Simulation summary

B3LYP-D4/C-PCM run on Si(OH)3-NH2 in an aqueous medium, starting species, no attack yet on the dash-marked bond finished: distance between the central Si and the leaving N = 1.694 angstrom
r2SCAN + a Boltzmann size-effect model run on LiC6 [P6/mmm], averaged over orientations, single crystal with fully diffuse surfaces (remark: not checked against measurements; its bulk resistivity comes from a calculation that missed its lab check) finished: 295 K resistivity of a 5 nm-thick film = 26.7 μΩ cm, 295 K resistivity of a 10 nm-thick film = 17.7 μΩ cm, 295 K resistivity of a 20 nm-thick film = 12.5 μΩ cm, 295 K resistivity of a 50 nm-thick film = 8.92 μΩ cm
GGA-PBEsol run on Ruddlesden–Popper (RP) compound Ca4Zr3O10, stress-free P21/c structure, axes of the undistorted Ruddlesden-Popper cell, a ≤ b (remark: the same calculation in r2SCAN+rVV10 missed its lab check; the Ruddlesden-Popper cell can't hold tilts that may lower it) finished: wavenumber of the soft transverse optical phonon polarised along a = 206 cm⁻¹, soft TO mode frequency for E ∥ b = 206 cm⁻¹, c-axis soft-mode frequency = 89 cm⁻¹, ratio of the soft-mode dielectric strength to the ionic permittivity along a = 0.12, b-axis soft-mode contribution normalized to the b-axis ionic dielectric constant = 0.12, fractional soft-mode contribution to ε_ion along c = 0.13
vdW-DF2 run on adsorbed SiH2I2 on bare Ru(0001), coverage 0.99 per nm², reacted: split into Si (on Ru), 2 × H (on Ru) and 2 × I (on Ru), 2 Si-H and 2 I-Si bonds opened finished: minimum Si-Ru distance between adsorbate Si and surface Ru = 2.36 angstrom
HSE06 on r2SCAN geometries run on cubic silicon [Fd-3m, #227], Lomer edge dislocation with an Cl interstitial, Burgers vector 1/2⟨110⟩, line along ⟨110⟩, glide plane (001), core structure: 5/7 ring, one defect per 15.4 Å of line (remark: not checked against measurements; the crystal between the cell's cores is strongly sheared) finished: equilibrium charge state q at the dislocation core for E_F = E_VBM + E_g/2 = 1 e, thermodynamically stable defect charge state in bulk, midgap Fermi level = 1 e, ε(+1/0) − E_VBM in the bulk = 1.10 eV
r2SCAN-D4/SMD//B3LYP-D4 run on aqueous-phase silicon–oxygen bond cleavage by HF in hydrogen silsesquioxane modeled as the SiH2(OH)–OSiH3 cluster, 3 extra explicit H2O, [etchant] = 1 M, associative pathway (remark: this method missed its lab check) finished: relative Gibbs energy of the pre-reactive complex (25 °C, separated reactants as zero) = 17.4 kJ mol⁻¹, G(TS1) − ΣG(isolated reactants) at 25 °C (Si–F bond formation and 2 H transfers) = 37.2 kJ mol⁻¹, G(first intermediate, adduct) − G(separated reactants) at 25 °C = 35.8 kJ mol⁻¹, G(INT2, adduct) − G(separated reactants) at 25 °C = 30.4 kJ mol⁻¹, G_rel of the product complex (25 °C, reference: infinitely separated reactants) = 14.4 kJ mol⁻¹
r2SCAN+rVV10//rev-vdW-DF2 run on the reaction Ti(C2H5)(CH3)Cl2* + H* → Ti(CH3)Cl2* + C2H6* on Al-terminated Al3Ti(110) (remark: this method puts whole depositions too far uphill; may include the slab's own magnetism) finished: reaction energy at infinite separation of the adsorbed species = -0.34 eV
ωB97M-V//ωB97X-D3(BJ) run on gaseous InMe3(NHMe2), name: (dimethylamine)trimethylindium (remark: the ion is at best metastable) finished: proportion of In 5p character in the extra electron's orbital at the fragmented anion geometry = 57 %, proportion of In 5s character in the extra electron's orbital at the fragmented anion geometry = 18 %, proportion of C 2p character in the extra electron's orbital at the fragmented anion geometry = 9 %, proportion of H 1s character in the extra electron's orbital at the fragmented anion geometry = 7 %, fraction of the fragmented anion's excess-electron orbital lying outside the occupied free-atom shells = 6 %, root-mean-square radius of the orbital occupied by the excess electron in the dissociated anion = 2.3 angstrom
r2SCAN+rVV10 run on freestanding HfO2 membrane with (001) faces and 12 cation layers, derived from the polar oIII polymorph (Pca2_1), polar axis along c, 2 H2O adsorbed on each surface and 1 H⁺ transferred from the positive to the negative surface per 26 Å² cell (remark: not checked against measurements; sensitive to the arrangement of H; the k-mesh can miss a band edge) finished: IP of the P+ surface = 6.03 eV, E_vac − E_VBM at the negative polar surface = 4.72 eV, electron affinity (positive polarization face) = 1.95 eV, EA of the negatively polarized surface = 0.64 eV, computed bandgap (counting any surface states) = 4.08 eV
LDA run on wurtzite AlN alloyed with Mg and Hf at 8.33% and 8.33% of the cation sites, respectively, σ = 0, single SQS configuration, Al40Mg4Hf4N48 (remark: not checked against measurements) finished: lattice parameter a = 3.155 angstrom, c = 4.962 angstrom
PBEsol on HSE06 geometries run on monoclinic gallium oxide, (N_O–Va_Ga) defect complex, charge +3, spin 1/2, on the Ga site with 4 O at a mean 1.84 Å and the O site with 3 Ga at a mean 1.91 Å, about Cs symmetry, nucleus: O with 1 N at 1.33 Å and 1 Ga at 1.98 Å, 1.33 Å from the atom with the most spin, mean of 2 alike finished: Fermi contact hyperfine coupling a_iso of ¹⁷O = -23.1 MHz, anisotropic ¹⁷O hyperfine coupling constant b (A∥ = a + 2b) = -27.5 MHz, quadrupolar coupling constant χ of oxygen-17 = -13.8 MHz, net spin within the atom's Voronoi cell = 0.156 electrons
CCSD(T)//ωB97X-D3(BJ) run on gas-phase dissociative ionization e⁻ + SiMeF3 → SiMeF2 + F⁺ + 2 e⁻ (remark: not checked against measurements) finished: E_th (thermochemical, 0 K) = 24.44 eV
r²SCAN run on cubic molybdenum [Im-3m, #229], unsupported 1.42-nm-thick nanosheet with (100) faces, made, 9-layer slab finished: optimized spacing between layers 1 and 2, counted from the top surface = 1.375 angstrom, optimized spacing between layers 2 and 3, counted from the top surface = 1.626 angstrom, optimized spacing between layers 3 and 4, counted from the top surface = 1.567 angstrom
r2SCAN with HSE06 band edges run on rhombohedral indium gallium zinc oxide [R3m, #160], point defect La_In finished: only stable charge state q = 0.00 e
scalar-relativistic r2SCAN run on isolated neutral Li–Os atom pair, lowest state found, referenced to the free atoms (remark: not checked against measurements) finished: interaction energy at a separation of 0.4 Å = 710.1 eV, interaction energy at a separation of 0.45 Å = 508.1 eV, interaction energy at a separation of 0.5 Å = 370.2 eV, interaction energy at a separation of 0.6 Å = 206.8 eV
GGA-PBEsol run on calcium-doped HfO2 in the polar Pca2_1 phase, Ca on 6.25% of cation sites with compensating V_O on 3.12% of O sites, σ = 0, single SQS configuration, Hf30Ca2O62 (remark: not checked against measurements) finished: lattice parameter a = 5.238 angstrom, lattice constant b = 5.022 angstrom, c = 5.083 angstrom
r2SCAN+rVV10 run on single Cu atom on freestanding pristine monolayer 1T-PtSe2, at its landing site (remark: the spin state depends on the k-mesh) finished: μ_Cu (Hirshfeld) = 0.08 μ_B, total magnetisation = 1 μ_B
r2SCAN with HSE06 band edges run on monoclinic zirconia [P21/c, #14], point defect P_i (remark: a lower state may be missing; an unsure finite-size correction; the host's gap may be too narrow) finished: transition level (+5/+3) above E_v = 2.44 eV, transition level (+5/+3) below E_c = 2.77 eV
r2SCAN-D4//ωB97X-D3(BJ) run on the gas-phase dissociative ionization e⁻ + SnF4(OMe2) → SnF4⁺ + Me2O + 2 e⁻ (remark: not checked against measurements) finished: E_th (thermochemical, 0 K) = 14.56 eV
HSE06-D3(BJ)//r2SCAN+rVV10 run on (0001)-oriented α-Al2O3 with a hydroxylated surface, 15.3 bridge-bonded OH per nm², reaction Ru(dmbd)(CO)3 → Ru(dmbd)(CO)2* + CO (neutral ligand's displacement; dmbd = 2,3-dimethylbutadiene), A = 1.37 nm² per surface cell (remark: not checked against measurements) finished: surface reaction barrier from the adsorbed reactant, E_act = 1.72 eV, apparent activation energy (TS relative to the separated reactants) = 1.00 eV, reverse barrier from the adsorbed products = 0.74 eV, overall activation energy, largest rise from any state to a later one, with desorption included = 1.72 eV
r2SCAN-D4//ωB97X-D3(BJ) run on loss of Cl⁻ from WCl5(NCO) on gas-phase electron attachment to leave neutral WCl4(NCO) (remark: not checked against measurements) finished: E_th (thermochemical, 0 K) = -0.98 eV
harmonic transition-state theory on RPBE//rev-vdW-DF2 run on the reaction SiHF2* → SiF2* + H* on Co/Si-terminated CoSi2(110) finished: base-10 logarithm of the forward reaction rate constant in s⁻¹ at 200 °C = 12.5, base-10 logarithm of the forward reaction rate constant in s⁻¹ at 300 °C = 12.6, base-10 logarithm of the forward reaction rate constant in s⁻¹ at 400 °C = 12.8, log10 of the reverse rate constant in s⁻¹ at 300 °C, per site at unit coverages = 13.0
r²SCAN run on a-InGaZnO (In:Ga:Zn = 1:3:2), O atom (bonded to 2 Ga and 1 Zn; 3.40 Å from the defect) at an O vacancy (charge 0; the missing O was bonded to 1 In, 1 Ga and 1 Zn; nearest metals Zn at 1.7 Å, In at 2.0 Å, Ga at 2.6 Å, Zn at 3.2 Å and Ga at 3.6 Å) (remark: not checked against measurements; a learned potential made the glass; with the core hole its sign may differ) finished: O 1s binding energy shift in the initial-state approximation, relative to the O mean in the pristine film = -0.51 eV, defect-induced initial-state shift in the O 1s binding energy of the same atom = 0.04 eV
PBEsol on HSE06 geometries run on beta-silicon nitride [P63/m, #176], point defect Ti_i, charge +1, spin 3/2, about S6 symmetry, nucleus: N with 3 Si at 1.73 to 1.74 Å, 3.28 Å from the atom with the most spin, mean of 6 alike finished: ¹⁴N isotropic hyperfine coupling constant = 2.06 MHz, axial part b of the ¹⁴N hyperfine interaction (A∥ = a_iso + 2b) = 0.32 MHz, C_Q(¹⁴N) = -2.14 MHz, net spin within the atom's Voronoi cell = 0.030 electrons